DFT results

Crystal, Space group, Method, Remark, Mixing energy relative to Ti₂N₂O and Zr₂N₂O in the C2/m structure [meV/atom]
ordered Zr₀.₅Ti₁.₅N₂O, Cm, DFT (PBEsol), doubtful: the cell and its end members may not have kept one structure, -7.582